DFT results

Within r2SCAN+rVV10+SOC, the point defect Zn<sub>Ga</sub> in cubic HfFeCoGa (space group F-43m, No. 216) (1 of 8 replaced) (remark: doubtful: it includes the strain energy of another functional's geometry) is found to have a substitution energy of 1.1 eV.
Within PET-OMAD-S (machine-learned potential), the point defect In<sub>Ag</sub> (site 1 of 3) in tetragonal SrAg<sub>6</sub>As<sub>2</sub> (space group P4/mmm, No. 123) (1 of 24 replaced) is found to have a substitution energy of -0.4 eV.
Within PBEsol, the point defect Al<sub>Co</sub> in orthorhombic Ca<sub>2</sub>CoC<sub>2</sub>N<sub>2</sub> (space group Ibam, No. 72) (1 of 4 replaced) is found to have a substitution energy of 2.1 eV.
Within r2SCAN, N substituting for S in pyrite-type RuS2 (space group Pa-3) (1 in 16) is found to have a substitution energy of 3.3 eV.
The point defect Li<sub>Ag</sub> in orthorhombic Ag<sub>2</sub>CdSnS<sub>4</sub> (space group Pmn2<sub>1</sub>, No. 31) (1 of 8 replaced) was studied in r2SCAN+SOC (remark: doubtful: it includes the strain energy of another functional's geometry), where its substitution energy equals -2.2 eV.
The point defect Sb<sub>S</sub> (next to 3 Sn) in monoclinic ZrSn<sub>3</sub>S<sub>4</sub>Se<sub>4</sub> (space group C2/m, No. 12) (1 of 8 replaced) was studied in PBEsol, where its substitution energy equals 0.5 eV.
The point defect Bi<sub>Ta</sub> (site 1 of 4) in monoclinic Ta<sub>5</sub>Nb<sub>2</sub>MoC<sub>8</sub> (space group C2/m, No. 12) (1 of 10 replaced) was studied in PBEsol, where its substitution energy equals 7.7 eV.
Within HSE06, the point defect Bi<sub>Mn</sub> in thortveitite-type manganese(II) pyrophosphate (1 of 8 replaced) (remark: not the ground state; doubtful: it includes the strain energy of another functional's geometry) is found to have a substitution energy of 4.1 eV.
The point defect I<sub>Te</sub> in tetragonal Sr<sub>2</sub>TeH<sub>2</sub> (space group I4/mmm, No. 139) (1 of 9 replaced) was studied in PBEsol+D3(BJ) (remark: doubtful: it includes the strain energy of another functional's geometry), where its substitution energy equals 0.1 eV.
Pb substituting for Ta in HfTiTa2Ge2 (space group I4mm) (1 in 10) was studied in PET-MAD-S 1.6 (machine-learned potential), where its substitution energy equals 2.7 eV.
The point defect Ga<sub>Hg</sub> in monoclinic HgZn<sub>2</sub>Te<sub>3</sub> (space group C2, No. 5) (1 of 4 replaced) was studied in HSE06 (remark: doubtful: it includes the strain energy of another functional's geometry), where its substitution energy equals 0.6 eV.
Within HSE06, the point defect Ca<sub>In</sub> (11-fold site) in trigonal Pd<sub>2</sub>In<sub>3</sub> (space group P-3m1, No. 164) (1 of 18 replaced) is found to have a substitution energy of -0.1 eV.
The point defect B<sub>O</sub> (6-fold site) in tetragonal BaNb<sub>4</sub>O<sub>6</sub> (space group P4/mmm, No. 123) (1 of 24 replaced) was studied in BEEF-vdW, where its substitution energy equals 6.7 eV.
Within r2SCAN, the point defect P<sub>As</sub> in chalcopyrite zinc tin arsenide (1 of 16 replaced) is found to have a substitution energy of 0.0 eV.
Within rVV10, the point defect P<sub>Se</sub> (next to 4 Hg) in tetragonal Mg<sub>3</sub>Hg<sub>2</sub>Se<sub>5</sub> (space group I-4m2, No. 119) (1 of 25 replaced) (remark: doubtful: it includes the strain energy of another functional's geometry) is found to have a substitution energy of 1.2 eV.
Within r2SCAN+D3(BJ), As substituting for S (site 3 of 5) in NbW3S5Te3 (space group P3m1) (1 in 15) is found to have a substitution energy of 1.6 eV.